Simulation summary

When the (10-11) surface of Na2MgSn (P63/mmc) (ending in Na over NaMg) is calculated with DFT-r2SCAN, the calculated surface gap is 0.00 eV.
We ran DFT-r2SCAN on the (001) surface plane of Ba₄Ti₃O₁₀ (barium titanium oxide) (I4/mmm, no. 139) (outermost layer BaO, subsurface TiO₂) and found that its calculated surface gap is 2.15 eV.
We ran r2SCAN+U on the (112̄0) surface plane of Ba₃Cr₂WO₉ (barium chromium tungsten oxide) (P6₃/mmc, no. 194) (outermost layer 2 O, subsurface O) and found that its calculated surface gap is 1.81 eV.
When the (100) surface of perovskite YGaO3 (Pnma) (ending in 2 O over Y) is calculated with DFT-r2SCAN, the calculated surface gap is 3.41 eV.
We ran r2SCAN+rVV10 on the (21̄0) surface plane of Ag(AsF₆)₂ (P1̄, no. 2) (outermost layer 2 F (out of Ag(AsF6)2), subsurface AgAs2F10 (out of Ag(AsF6)2) and Ag(AsF6)2) and found that its calculated surface gap is 0.98 eV.
When the (100) surface plane of Sr(SCN)₂ (C2/c, no. 15) (outermost layer S, subsurface C) is calculated with DFT-r2SCAN, the calculated surface gap is 4.04 eV.
When the (100) surface of Ca2SiB2O7 (P-421m) (ending in O over Ca) is calculated with DFT-r2SCAN, the calculated surface gap is 5.51 eV.
When the (100) surface of Ca2Ge7O16 (P-4b2) (ending in O over O and Ge) is calculated with DFT-r2SCAN, the calculated surface gap is 2.37 eV.
We ran DFT-r2SCAN on the (101̄2) surface plane of Ba₃Hf₂TiO₉ (barium hafnium titanium oxide) (P3̄m1, no. 164) (outermost layer half a layer of O, subsurface Ba₃Hf₂TiO₃) and found that its calculated surface gap is 2.60 eV.
We ran DFT-r2SCAN on the (010) surface plane of HoWB₄ (holmium tungsten boride) (Pbam, no. 55) (outermost layer B, subsurface B and Ho) (remark: 4f levels left out) and found that its calculated surface gap is 0.00 eV.
We ran r2SCAN+rVV10 on the (211) surface of CsSH (I4/m) (ending in H over Cs2S2) and found that its calculated surface gap is 3.81 eV.
We ran DFT-r2SCAN on the (11-20) surface of 10H-SiC (P3m1) (ending in SiC over SiC) and found that its calculated surface gap is 1.14 eV.
We ran DFT-r2SCAN on the (001) surface plane of PbZrF₆ (lead zirconium fluoride) (Cmme, no. 67) (outermost layer Pb, subsurface 4 F) and found that its calculated surface gap is 5.62 eV.
We ran r2SCAN+rVV10 on the (001) surface of SrBiS2F (P4/nmm) (ending in S over Bi) and found that its calculated surface gap is 1.00 eV.
When the (010) surface plane of Ca₃AlN₃ (calcium aluminum nitride) (P2₁/c, no. 14) (outermost layer 2 Ca, subsurface Ca) is calculated with DFT-r2SCAN, the calculated surface gap is 1.50 eV.
We ran DFT-r2SCAN on the (100) surface of orthorhombic SrSnO3 (Pnma) (ending in O over SrSnO) and found that its calculated surface gap is 2.00 eV.